| Crystal | Space group | Method | Calculated excess of the least direct gap over the band gap in TASK [eV] |
|---|---|---|---|
| monoclinic AgPt(CN)3 | Cc | TASK | 0.00 |
| monoclinic RbYSnF6 | P2_1/m | TASK | 0.10 |
| monoclinic Li4BN2(N3) | P2/m | TASK | 0.11 |
| cubic Rb2GaAlF6 | Fm-3m | TASK | 0.14 |